r²SCAN+rVV10 predicts that LuHf2Ru3Si3 (Ima2) has a density ρ of 10.81 g/cc, an energy above the convex hull of competing phases of -9 meV per atom, an atomisation energy per atom of 6.81 eV atom⁻¹ and a total DOS at the Fermi energy of 0.32 per eV per atom.
DFT (r2SCAN) gives NaGe6As6 (C2/m) a density ρ of 4.81 g/cc, an energy above the convex hull of competing phases of 40 meV per atom, an atomisation energy per atom of 3.30 eV atom⁻¹ and a total DOS at the Fermi energy of 0.32 per eV per atom.